formula & space group & case & theory & remark & result \\
\hline
monoclinic Ir3Cu & C2/m & Cu(Ir)^{0} center (next to 4 Cu and 8 Ir), supercell of 36 atoms, under iridium-rich conditions & PBEsol & - & defect formation energy 0.05 eV \\
cubic KBaSb & F-43m & - & HSE06 & - & calculated smallest valence-to-conduction band gap at the same k-point 1.958 eV \\
trigonal TiNbMo & P3m1 & (11-20) surface plane, 4.5-Å-thick slab & r²SCAN & - & mean NN distance 2.517 Å; film thickness (nucleus to nucleus) 2.167 Å; smallest interatomic separation 2.509 Å \\
monoclinic Ni2Zr3Ge4 & C2/m & (010) surface plane, 8.0-Å-thick slab & r²SCAN & - & D(E) averaged from about 0.2 eV below to about 0.2 eV above E_F 0.464 states/eV per atom \\
orthorhombic SrAgZn2In & Imm2 & (100) surface plane, 8.7-Å-thick slab & SevenNet-0 (machine-learned potential) & - & surface energy 0.56 J m⁻² \\
orthorhombic K2BaCuN6O12 & Fmmm & - & PBEsol+DMFT & - & maximum dynamically screened moment of a d shell in the paramagnetic state 0.344 Bohr magnetons; largest instantaneous d-shell moment m_inst 0.635 Bohr magnetons \\
orthorhombic Sb2S3 & - & freestanding sheet, layer count 2 & rev-vdW-DF2 & - & electron effective mass m* 0.27 mₑ \\
rhombohedral Ti3CrCN3 & R3m & - & HSE06 & - & D(E) averaged from about 0.4 eV below to about 0.4 eV above E_F 0.218 states/eV per atom; spin polarisation in the vicinity of the Fermi level -30.74 %; largest atomic spin magnetic moment 2.436 Bohr magnetons \\
monoclinic Pt5B2 & C2/c & (001) surface plane, 11.4-Å-thick slab & HSE06 & - & calculated VBM–CBM gap 0.00 eV \\
cubic Fe11Si5 & Pm-3m & Ni(Fe) center (next to 3 Fe and 5 Si), 1 out of 22 & PBEsol & - & D(E) averaged from about 0.4 eV below to about 0.4 eV above E_F 0.742 states/eV per atom; spin polarisation in the vicinity of the Fermi level 30.14 %; net μ_spin per cell 26.24 Bohr magnetons; largest atomic spin magnetic moment 2.605 Bohr magnetons \\
trigonal ordered Cd0.375Zn0.625S0.75Te0.25 & P3m1 & P(S) center (site 2 of 6), 1 out of 18 & optPBE-vdW & doubtful & net μ_spin per cell 0.213 Bohr magnetons; largest atomic spin magnetic moment 0.032 Bohr magnetons \\
rhombohedral Zr3Mo3N4 & R32 & - & HSE03 & - & D(E) averaged from about 0.4 eV below to about 0.4 eV above E_F 0.404 states/eV per atom \\